## tetragonal HfCa$_2$O$_4$ (I4/mmm)
r2SCAN results
hole mass (harmonic mean over directions): 1.404 m_e

## orthorhombic MnTa$_{11}$ (Cmmm)
r2SCAN results
density of states within about 0.4 eV of the Fermi level: 1.125 states/eV per atom

## CdBe4S3Te2 (Imm2)
PBEsol results
computed smallest direct gap: 1.204 eV

## tetragonal AgCu$_2$Zn (P4/mmm)
PET-OMat-S (machine-learned potential) results
lowest optical phonon at the zone centre (negative if imaginary): 108.5 cm⁻¹